Compound; Symmetry; Method; Remark; Volume per atom [Å3/atom]
YMnFeGe2; I-4m2; MACE-MPA-0 (machine-learned potential); -; 16.6
Pb4Se3Te; Imm2; DFT-PBEsol; -; 29.8
Ni2AuCuN; P4/mmm; DFT-PBEsol; -; 11.0
Ba12Sr10CaMg; C2/m; DFT-PBEsol; doubtful: it relaxed to a cell whose proportions differ from the given one's by over 8%; 53.2